formula  system  theory  remark  smallest bonded Ru–Ru distance [Å]  maximum Ru–Ru bond length [Å]  surface–adsorbate Ru–Al bond length [Å]  surface–adsorbate Ru–C bond length [Å]
bare Ru(0001)  surface Ru atom (bonded to 9 Ru, and to Al and C of the adsorbate; 0.1 Å above the adsorbate-free surface's top heavy atom; one of 2 alike) beside intact adsorbed AlMe2Cl, coverage 0.99 per nm²  r²SCAN+rVV10  at best metastable, as a reacted form is lower  2.62  2.85  2.51  2.53